Computed values

We ran r²SCAN+rVV10 on Pd on free-standing graphene with a 21.8° tilt GB (5-7 defects) (remark: this method missed its lab check) and found that its E_sheet + E_free atom − E_sheet+atom at the most stable site is 1.80 eV, its E_TS (through-sheet penetration, free atom = 0) is 4.96 eV, its energy at the most stable site relative to bulk Pd is 2.64 eV, its transition-state energy for passing through the sheet, relative to bulk Pd is 9.40 eV, its energy at the most stable site relative to an adatom on the pristine sheet is -0.28 eV and its ΔE_TS for passing through the sheet (ref. adatom on pristine sheet) is 6.48 eV.
We ran rev-vdW-DF2 on r²SCAN+rVV10 geometries on Sb adatom on free-standing 1H-phase MoS2 monolayer with three missing S columns about a single ring (remark: the same calculation in r2SCAN+rVV10 missed its lab check) and found that its E_sheet + E_free atom − E_sheet+atom at the most stable site is 4.62 eV, its E_TS (through-sheet penetration, free atom = 0) is -2.85 eV, its energy at the most stable site relative to an adatom on the pristine sheet is -4.13 eV and its ΔE_TS for passing through the sheet (ref. adatom on pristine sheet) is -2.36 eV.
When Pt single atom on pristine 1T-phase HfS2 monolayer, free-standing is calculated with RPBE on r²SCAN+rVV10 geometries (remark: the same calculation in r2SCAN+rVV10 missed its lab check), the E_sheet + E_free atom − E_sheet+atom at the most stable site is 3.59 eV.
When one Mg atom on suspended single-layer 1H-MoSe2 with a vacancy cluster of one Mo plus its six nearest-neighbour Se atoms is calculated with rev-vdW-DF2 on r²SCAN+rVV10 geometries (remark: the same calculation in r2SCAN+rVV10 missed its lab check; the empty opening is metastable), the E_sheet + E_free atom − E_sheet+atom at the most stable site is 3.59 eV and the energy at the most stable site relative to an adatom on the pristine sheet is -3.25 eV.
When one Ga atom on a free-standing trigonal-prismatic (1H) MoS2 monolayer missing two adjacent S atoms from its upper face is calculated with RPBE on r²SCAN+rVV10 geometries (remark: the same calculation in r2SCAN+rVV10 missed its lab check), the E_sheet + E_free atom − E_sheet+atom at the most stable site is 1.89 eV, the E_TS (through-sheet penetration, free atom = 0) is 1.99 eV, the energy at the most stable site relative to an adatom on the pristine sheet is -1.13 eV and the ΔE_TS for passing through the sheet (ref. adatom on pristine sheet) is 2.75 eV.
We ran RPBE on r²SCAN+rVV10 geometries on Ru adatom on freestanding pristine h-BN monolayer, biaxially stretched by 6% (remark: the same calculation in r2SCAN+rVV10 missed its lab check) and found that its E_sheet + E_free atom − E_sheet+atom at the most stable site is 0.94 eV and its E_TS (through-sheet penetration, free atom = 0) is 2.63 eV.
When single Cs atom on freestanding pristine monolayer 1H-WSe2 is calculated with RPBE on r²SCAN+rVV10 geometries (remark: the same calculation in r2SCAN+rVV10 missed its lab check), the E_sheet + E_free atom − E_sheet+atom at the most stable site is 0.62 eV and the E_TS (through-sheet penetration, free atom = 0) is 11.15 eV.
When one platinum atom on an unsupported 1H-MoSe2 monolayer with two neighbouring columns of selenium removed is calculated with rev-vdW-DF2 on r²SCAN+rVV10 geometries (remark: the same calculation in r2SCAN+rVV10 missed its lab check), the E_sheet + E_free atom − E_sheet+atom at the most stable site is 5.54 eV, the E_TS (through-sheet penetration, free atom = 0) is -5.40 eV, the energy at the most stable site relative to an adatom on the pristine sheet is -2.59 eV and the ΔE_TS for passing through the sheet (ref. adatom on pristine sheet) is -2.45 eV.
We ran r²SCAN+rVV10 on single Fe atom on freestanding pristine monolayer 1H-MoS2 (remark: this method missed its lab check) and found that its E_sheet + E_free atom − E_sheet+atom at the most stable site is 2.08 eV, its E_TS (through-sheet penetration, free atom = 0) is 0.22 eV, its energy at the most stable site relative to bulk Fe is 2.81 eV and its transition-state energy for passing through the sheet, relative to bulk Fe is 5.10 eV.
When an isolated Ti atom on suspended defect-free graphene, strained 4% biaxially in tension is calculated with r²SCAN+rVV10 (remark: this method missed its lab check), the E_sheet + E_free atom − E_sheet+atom at the most stable site is 1.95 eV, the E_TS (through-sheet penetration, free atom = 0) is 3.63 eV, the energy at the most stable site relative to bulk Ti is 2.93 eV and the transition-state energy for passing through the sheet, relative to bulk Ti is 8.51 eV.
We ran HSE06+rVV10 on r²SCAN+rVV10 geometries on isolated Mo atom on substrate-free 1H-MoS2 single layer with a through-thickness S divacancy, one S atom missing from each face at the same lateral site (remark: the same calculation in r2SCAN+rVV10 missed its lab check) and found that its E_sheet + E_free atom − E_sheet+atom at the most stable site is 3.79 eV, its E_TS (through-sheet penetration, free atom = 0) is -1.17 eV, its energy at the most stable site relative to an adatom on the pristine sheet is -2.58 eV and its ΔE_TS for passing through the sheet (ref. adatom on pristine sheet) is 0.04 eV.
We ran PBEsol on rescaled r²SCAN geometries on the O-O pair (interstitial O) in CuAl2 (I4/mcm) (θ phase structure, 96-site supercell, 4.42 Å apart, sharing no host neighbours, each O beside 4 Al) (remark: not checked against measurements) and found that its binding energy (positive for attraction) is -0.052 eV.
We ran HSE06+rVV10 on r²SCAN+rVV10 geometries on Li adatom on free-standing 1L 1H-MoS2 with a V_Mo + 3V_S defect complex of adjacent sites, cut from the upper face (remark: the same calculation in r2SCAN+rVV10 missed its lab check) and found that its E_sheet + E_free atom − E_sheet+atom at the most stable site is 2.87 eV, its E_TS (through-sheet penetration, free atom = 0) is -2.61 eV, its energy at the most stable site relative to an adatom on the pristine sheet is -0.94 eV and its ΔE_TS for passing through the sheet (ref. adatom on pristine sheet) is -0.68 eV.
When one W atom on a free-standing trigonal-prismatic (1H) WSe2 monolayer missing two adjacent Se atoms from its upper face is calculated with HSE06+rVV10 on r²SCAN+rVV10 geometries (remark: the same calculation in r2SCAN+rVV10 missed its lab check), the E_sheet + E_free atom − E_sheet+atom at the most stable site is 5.75 eV, the E_TS (through-sheet penetration, free atom = 0) is -4.23 eV, the energy at the most stable site relative to an adatom on the pristine sheet is -4.58 eV and the ΔE_TS for passing through the sheet (ref. adatom on pristine sheet) is -3.05 eV.
When the B-N interstitial pair in copper (Fm-3m, No. 225) (supercell: 108 sites, separation: 1.37 Å, shared host neighbors: 3, Cu neighbors: 6 for B, 4 for N) is calculated with r²SCAN (remark: not checked against measurements; the lone B has another site of nearly the same energy), the binding energy (positive for attraction) is 0.331 eV.
When Ta/1H-MoSe2 monolayer with one upper-face Se monovacancy (one Ta atom, no substrate) is calculated with r²SCAN+rVV10 (remark: this method missed its lab check), the E_sheet + E_free atom − E_sheet+atom at the most stable site is 6.38 eV, the energy at the most stable site relative to bulk Ta is 1.92 eV and the energy at the most stable site relative to an adatom on the pristine sheet is -3.87 eV.
When one iridium atom on an unsupported 1H-WSe2 monolayer with two neighbouring columns of selenium removed is calculated with r²SCAN+rVV10 (remark: this method missed its lab check), the E_sheet + E_free atom − E_sheet+atom at the most stable site is 6.62 eV, the energy at the most stable site relative to bulk Ir is 0.97 eV and the energy at the most stable site relative to an adatom on the pristine sheet is -4.07 eV.
We ran PBEsol on rescaled r²SCAN geometries on the Ti_Mo-O_i pair in molybdenum (Im-3m, No. 229) (3.53 Å pair in a 108-site cell, 2 host atoms common to both first shells, O–Mo coordination number 6) (remark: not checked against measurements) and found that its binding energy (positive for attraction) is 0.057 eV.
When Li/1H-WS2 monolayer with one upper-face S monovacancy (one Li atom, no substrate) is calculated with r²SCAN+rVV10 (remark: this method missed its lab check), the E_sheet + E_free atom − E_sheet+atom at the most stable site is 2.44 eV, the energy at the most stable site relative to bulk Li is -0.82 eV and the energy at the most stable site relative to an adatom on the pristine sheet is -0.99 eV.
When Ag single atom on pristine 1T-phase PtS2 monolayer, free-standing is calculated with r²SCAN+rVV10 (remark: this method missed its lab check), the E_sheet + E_free atom − E_sheet+atom at the most stable site is 1.39 eV and the energy at the most stable site relative to bulk Ag is 1.78 eV.
When Ag/1H-WSe2 monolayer with one upper-face Se monovacancy (one Ag atom, no substrate) is calculated with r²SCAN+rVV10 (remark: this method missed its lab check), the E_sheet + E_free atom − E_sheet+atom at the most stable site is 2.46 eV, the E_TS (through-sheet penetration, free atom = 0) is 3.15 eV, the energy at the most stable site relative to bulk Ag is 0.70 eV, the transition-state energy for passing through the sheet, relative to bulk Ag is 6.31 eV, the energy at the most stable site relative to an adatom on the pristine sheet is -1.75 eV and the ΔE_TS for passing through the sheet (ref. adatom on pristine sheet) is 3.86 eV.
When lone lithium atom on a free-standing one-layer GaS membrane with one missing S atom in the top face is calculated with r²SCAN+rVV10 (remark: this method missed its lab check; a site away from the opening is lower), the E_sheet + E_free atom − E_sheet+atom at the most stable site is 2.27 eV, the energy at the most stable site relative to bulk Li is -0.65 eV and the energy at the most stable site relative to an adatom on the pristine sheet is -1.08 eV.
When Zn on free-standing 1L h-BN with a V_B whose 3 under-coordinated rim atoms are replaced by O is calculated with r²SCAN+rVV10 (remark: this method missed its lab check), the E_sheet + E_free atom − E_sheet+atom at the most stable site is 0.17 eV, the E_TS (through-sheet penetration, free atom = 0) is 4.91 eV, the energy at the most stable site relative to bulk Zn is 1.51 eV, the transition-state energy for passing through the sheet, relative to bulk Zn is 6.60 eV, the energy at the most stable site relative to an adatom on the pristine sheet is -0.03 eV and the ΔE_TS for passing through the sheet (ref. adatom on pristine sheet) is 5.06 eV.
We ran RPBE on r²SCAN+rVV10 geometries on Sn single atom on defective free-standing 1H-WSe2 monolayer with one missing W atom (remark: the same calculation in r2SCAN+rVV10 missed its lab check) and found that its E_sheet + E_free atom − E_sheet+atom at the most stable site is 3.43 eV, its E_TS (through-sheet penetration, free atom = 0) is -1.55 eV, its energy at the most stable site relative to an adatom on the pristine sheet is -2.97 eV and its ΔE_TS for passing through the sheet (ref. adatom on pristine sheet) is -1.09 eV.